DFT (r2SCAN) predicts that orthorhombic In2CdHf4 (Cmmm) has a magnetic moment of 0.00 μB per atom.